With r²SCAN, we obtain for rhombohedral Nb5B8Cl2 (space group R-3m) a magnetic moment of 0.00 μB/atom.
Calculations on hexagonal LaHI2 (space group P63/mmc) with r²SCAN+D4 yield a magnetic moment of 0.00 μB/atom.